Calculated properties

According to PW6B95-D3(BJ)//ωB97X-D3(BJ), the gas-phase abstraction Mo((CH3)3CN)2(N(CH3)2)2 + OH → Mo(CH3C(CH2)(CH3)N)((CH3)3CN)(N(CH3)2)2 + H2O (remark: the same calculation in ωB97M-V missed its lab check on transition metals' reaction enthalpies; a species has a lower, rearranged form) has a reaction enthalpy at 298 K of -60.7 kJ/mol.
According to r2SCAN meta-GGA, vacancy-mediated indium diffusion in NbN (P-6m2, #187) (on N's site, paired with a vacancy of N) has a Bader charge of In (at the transition state) of -0.23 e, a magnetic moment of In (at the transition state) of 0.01 μB, a relaxation volume (at the transition state) of 21.7 Å³, a shortest In-N distance (at the transition state) of 2.15 Å and a shortest In-Nb distance (at the transition state) of 2.40 Å.
According to PW6B95-D3(BJ)//ωB97X-D3(BJ), the reactant complex of the gas-phase reaction Ru(C2H5)Cp(CO)2 + Si(OH)3(Si(OH)3) → Ru(Si(OH)3)(C2H5)(CO)2 + Si(OH)3(cyclo[CHCHCHCHCH]) (singlet; second reactant: a molecular model of an oxygen vacancy, which is an Si-Si bond; surface modeled: silica) (remark: not checked against measurements) has an enthalpy at 298 K relative to the separated reactants of -32.2 kJ/mol.
At the PBEsol ΔSCF on HSE06 geometries level, a Si atom (bonded to 4 N at 1.64 to 1.81 Å; 1.6 Å from the defect's centre; 4.3 Å into the amorphous Si3N4 from the interface at the N face (000-1) of Al0.25Ga0.75N) at an N dangling bond (backed by two Si) (charge -1; 3.5 Å into the amorphous Si3N4 from the interface at the N face (000-1) of Al0.25Ga0.75N) in a stack of Si3N4 on the polar faces of Al0.25Ga0.75N (remark: atoms' shifts narrowly missed their lab check; one small model of the interface; the frozen core made Si's shifts 12% too large in test molecules) shows a core-level Si 2p binding-energy shift (relative to the mean line inside the amorphous Si3N4 without the defect) of -0.96 eV, an initial-state part of the Si 2p shift (relative to the mean line inside the amorphous Si3N4 without the defect) of -0.97 eV and a final-state (screening) part of the Si 2p shift (relative to the mean line inside the amorphous Si3N4 without the defect) of 0.01 eV.
At the DFT (PBEsol) level, the band of the rock of CH3 bonded to Si (the 3rd highest in wavenumber of 3 such; one mode per cell) at the reacting site before the step O-SiMe3* + InMe3 → O-InMe2* + SiMe4 (earlier: SiMe3(NMe2) binds at O-H and loses NMe2 as HNMe2) on (101) surface of α-cristobalite SiO2 with 4.9 Q³ silanols/nm² (1.6 nm² cell) (remark: not checked against measurements; less sure, as it couples to atoms that were held; rough, from few k-points) shows an infrared intensity (per cell, summed over both in-plane directions) of 1.4 km/mol.
At the r2SCAN + T-matrix and Boltzmann transport level, W_C in cubic diamond (C) (charge +2, W relaxed off the site, no free-carrier scattering, 1e20 defects/cm³) (remark: this method missed its lab check on dopants that give free carriers) shows a mean phonon-defect scattering rate (4 THz) of 34 ns⁻¹, a mean phonon-defect scattering rate (6 THz) of 1200 ns⁻¹, a mean phonon-defect scattering rate (8 THz) of 180 ns⁻¹, a mean phonon-defect scattering rate (12 THz) of 100 ns⁻¹, a mean phonon-defect scattering rate (16 THz) of 200 ns⁻¹ and a mean phonon-defect scattering rate (24 THz) of 190 ns⁻¹.
At the rev-vdW-DF2//r2SCAN+rVV10 level, the reaction S(g) → S(surface) on originally adsorbate-free NiSi(010) (space group setting Pnma, shortest cell edge b) after an uptake of 14.2 S atoms/nm² (1.13 nm² cell) (remark: not checked against measurements; a rebuilt layer, which a real surface needn't reach; the starting surface has a lower form) shows a mean reaction energy (from zero up to this coverage) of -4.30 eV.
At the ωB97M-V//ωB97X-D3(BJ) level, the gas-phase dissociative ionization e⁻ + TaCl3(OiPr)2 → TaCl3(OiPr)⁺ + OiPr + 2 e⁻ (remark: not checked against measurements) shows a thermochemical threshold energy at 0 K of 10.61 eV.
According to HSE06 hybrid DFT, Au on Si's site next to interstitial Li in diamond cubic Si (Fd-3m) (charge +1, spin 3/2, about C3v symmetry, nucleus: Si with 3 Si at 2.35 to 2.38 Å, 1 Au at 2.47 Å and 1 Li at 2.77 Å, 2.47 Å from the atom with the most spin, mean of 3 alike) (remark: the ground state is unsure; the isotropic part lacks core polarization) has a principal ²⁹Si hyperfine value (smallest in size) of -19.3 MHz, a principal ²⁹Si hyperfine value (middle in size) of -19.3 MHz and a principal ²⁹Si hyperfine value (largest in size) of -50.8 MHz.
According to G0W0@ωB97X-D3(BJ)//ωB97X-D3(BJ), gaseous CoBr(CO) (name: bromo(carbonyl)cobalt) (remark: not checked against measurements) has a binding energy of occupied level 7 (counted from the highest, with levels of like energy grouped) of 11.0 eV, a binding energy of occupied level 8 (counted from the highest, with levels of like energy grouped) of 11.4 eV, a binding energy of occupied level 9 (counted from the highest, with levels of like energy grouped) of 11.6 eV, a binding energy of occupied level 10 (counted from the highest, with levels of like energy grouped) of 11.9 eV, a binding energy of occupied level 11 (counted from the highest, with levels of like energy grouped) of 16.9 eV and a binding energy of occupied level 12 (counted from the highest, with levels of like energy grouped) of 17.0 eV.
According to HSE06 hybrid DFT, Pt_Ti in tetragonal perovskite BaTiO3 (remark: the perfect host is probably unstable at 0 K; spin-orbit coupling matters here, and is left out; less sure for a partly filled d or f shell; a charge may not be stable; the host's gap is unsure) has a transition level above valence band (+2/+1) of 0.48 eV, a transition level below conduction band (+2/+1) of 2.87 eV, a transition level above valence band (+1/0) of 0.65 eV and a transition level below conduction band (+1/0) of 2.70 eV.
At the r2SCAN meta-GGA level, a Ga atom (bonded to 4 O and 1 H; to 4 O without the defect; 2.04 Å from the defect) at interstitial H (charge -1; as H on metal; nearest metals Ga at 1.6 Å, Ga at 2.0 Å, Ga at 2.5 Å, Ga at 3.1 Å and Zn at 3.4 Å) in amorphous gallium zinc oxide with an atomic Ga:Zn ratio of 2:1 (remark: not checked against measurements; a learned potential made the glass; usually not the lowest form at this charge; without the cell's charged background, about 0.2 eV higher per unit of positive charge; with the core hole its sign may differ) shows an initial-state Ga 1s binding-energy shift (relative to its element's mean in the defect-free film) of 0.29 eV and an initial-state Ga 1s binding-energy shift (relative to the same atom without the defect) of 0.13 eV.
At the rev-vdW-DF2 level, the band of the O-H stretch of hydrogen-bonded OH bonded to two Al (the highest in wavenumber of 4 such; one mode per cell) at the reacting site after the step O-H* + (O)2HfCl2* → (O)3HfCl* + HCl (earlier: HfCl4 binds at O-H and loses Cl as HCl, then the grafted group loses Cl as HCl to another O-H) on hydroxylated (0001) surface of α-Al2O3 at a bridging OH coverage of 15.3 nm⁻² (1.4 nm² cell) (remark: not checked against measurements; the product may have lower forms) shows an infrared intensity (per cell, field normal to the surface) of 1.8 km/mol.
According to PBEsol ΔSCF on r2SCAN+rVV10 geometries, a surface C atom (bonded to 3 Si, and to In of the adsorbate; level with the adsorbate-free surface's top heavy atom) beside reacted InMe3 (split into CH3In (on C and Si), CH3 (on Si) and CH3 (on C)) on clean 4H-SiC (11-20) (coverage 0.93 per nm²) (remark: its lab check passed, but had no case like this; other products may be lower) has a core-level C 1s binding energy (from the vacuum level of the adsorbate-free surface, calibrated to one measured line) of 288.29 eV and a core-level C 1s binding-energy shift (relative to the substrate's own line) of 0.19 eV.
According to ωB97M-V/SMD//B3LYP-D4, the aqueous oxidation of the Si-Si bond of SiH(SiH3)(OH)-SiH3 (a cluster model of silicon) by H2O2 with F⁻ (3 further explicit waters, etchant at 1 mol/L, its parts already together, multistep oxidation) (remark: this method missed its lab check) has a Gibbs energy barrier at 25 °C (largest rise from the reactants or any minimum reached first) of 71.6 kJ/mol and a log10 of the Eyring rate per bond in s⁻¹ (25 °C, 1 mol/L of preassociated etchant) of 0.2.
According to r2SCAN+rVV10, a shorted capacitor of tetragonal (P4mm) PbTiO3 (001) on SrO-ended SrRuO3(001) and under Pt(001) (17 cation planes thick, ending in TiO2, cubic perovskite SrRuO3 and fcc Pt strained to fit the film, abrupt single-domain model, polarized away from the top interface, planes counted from the interface that the polarization points away from) (remark: not checked against measurements) has an out-of-plane polar cation-anion offset in cation plane 7 of 0.27 Å, an out-of-plane polar cation-anion offset in cation plane 8 of 0.34 Å, an out-of-plane polar cation-anion offset in cation plane 9 of 0.27 Å, an out-of-plane polar cation-anion offset in cation plane 10 of 0.34 Å, an out-of-plane polar cation-anion offset in cation plane 11 of 0.27 Å and an out-of-plane polar cation-anion offset in cation plane 12 of 0.34 Å.
According to BEEF-vdW on rev-vdW-DF2 geometries, an ordered monolayer of the sulfonic acid C18H38O3S (R-SO3H → RSO3* + ½ H2, R = octadecyl) on pristine W(110) (remark: this kind of calculation missed its lab check) has a packing density with the lowest energy per molecule (out of 3.54, 4.04 and 4.72) of 4.72 molecules/nm².
At the r2SCAN+rVV10 level, an individual B atom on the (0001) surface of Zn (remark: not checked against measurements; one such structure, met by chance) shows an adsorption energy from the free atom, once it has entered or rearranged the surface of -3.341 eV.
At the r2SCAN+rVV10//rev-vdW-DF2 level, PtCl2(CO)2 adsorbed on Si-terminated PtSi(011) (axes b < a < c) precovered with 3.8 N(CH3)2 per nm² (1.58 nm² cell) (remark: the same calculation in rev-vdW-DF2 missed its lab check on clean surfaces; an adsorbed state may be short-lived; it may split as it lands) shows an adsorption energy (negative if bound) of -1.33 eV.
At the r2SCAN+rVV10 level, (001)-oriented polar orthorhombic ZrO2 (space group Pca2_1) between short-circuited (110)-oriented tungsten electrodes (8 cation planes thick, bcc W strained to fit the film, abrupt single-domain model, polarization counted from cubic fluorite, with 1/2 O added and 1/2 H added for each outermost cation at its top interface, polarized toward the top interface, planes counted from the interface that the polarization points away from) (remark: not checked against measurements) shows an out-of-plane polar cation-anion offset in cation plane 2 of 0.26 Å, an out-of-plane polar cation-anion offset in cation plane 3 of 0.27 Å, an out-of-plane polar cation-anion offset in cation plane 4 of 0.28 Å, an out-of-plane polar cation-anion offset in cation plane 5 of 0.28 Å, an out-of-plane polar cation-anion offset in cation plane 6 of 0.28 Å and an out-of-plane polar cation-anion offset in cation plane 7 of 0.28 Å.
According to LDA + Kubo-Greenwood on PBEsol geometries, Ti45N30O25 with an amorphous structure (melt-quenched, atoms at rest) (remark: the same calculation in r2SCAN missed its lab check on glasses; the true value may be far higher, owing to localization; a learned potential made the glass) has a residual resistivity of 320 μΩ cm.
According to RPBE//rev-vdW-DF2, the reaction NiCp(NO)* + H* → Ni(NO)* + CpH* on Al/Ni-terminated NiAl(110) precovered with 10.7 H per nm² (0.94 nm² cell) (remark: the layer rearranges into a higher form than its reference, and a lower one may exist; the path's real top is probably higher; the barrier may be too low, as DFT didn't follow the whole path; a lower path may have been missed; only an estimate, as no saddle converged) has an activation barrier from the separately adsorbed reactants of 1.48 eV.
At the HSE06 hybrid DFT level, Ge on Si's site near the interface of SiO2 on Si0.75Ge0.25(110) strained to Si (0.6 Å into the amorphous SiO2 from interface 1, at a site bonded to 4 O) (remark: one site in one model; shallow levels aren't counted) shows a stable charge across the gap of Si0.75Ge0.25 of 0.00 e.
According to r2SCAN-D4//ωB97X-D3(BJ), the gas-phase protolysis IrCl(CO)3 + (CH3)2NNH2 → Ir(CH3N(CH3)NH)(CO)3 + HCl (remark: the same calculation in ωB97M-V missed its lab check on transition metals' reaction enthalpies) has a reaction enthalpy at 298 K of 61.9 kJ/mol.